Computed values

1. tantalum sulfide TaS2, atomically thin sheet: DFT (PBE) (remark: doubtful) density of states within about 0.4 eV of the Fermi level 0.606 states/eV per atom
2. SrCuP (P63/mmc), Sn substituting for P, 1 in 8: DFT (PBEsol) density of states within about 0.4 eV of the Fermi level 0.200 states/eV per atom
3. SrMg3 intermetallic (P63/mmc, hexagonal): DFT (LDA) (remark: doubtful) density of states within about 0.4 eV of the Fermi level 0.652 states/eV per atom
4. VWS2Se2 (P3m1, trigonal): r2SCAN+rVV10 density of states within about 0.4 eV of the Fermi level 0.155 states/eV per atom, spin polarisation near the Fermi level -36.77 %, largest spin moment on one atom 0.978 μB
5. CSi3 (Pm), neutral O interstitial, 24-atom cell: GFN1-xTB (tight binding) density of states within about 0.4 eV of the Fermi level 0.171 states/eV per atom
6. HfZrTiN3 (P3m1), W substituting for Ti, 1 in 4: DFT (PBE) density of states within about 0.4 eV of the Fermi level 0.354 states/eV per atom
7. tantalum niobium nitride TaNb2N3 (P-6m2, hexagonal), neutral tantalum monovacancy (VTa), 24-atom supercell: DFT (r2SCAN) density of states within about 0.4 eV of the Fermi level 0.242 states/eV per atom
8. Zr3CN2 (Immm, orthorhombic): DFT (PBE) density of states within about 0.4 eV of the Fermi level 0.284 states/eV per atom, Drude plasma energy (mean over directions) 6.680 eV, resistivity times mean free path, ρλ (mean over directions) 9.555 10⁻¹⁶ Ω m², energy of mixing from ZrN and ZrC in the Fm-3m structure -42.29 meV/atom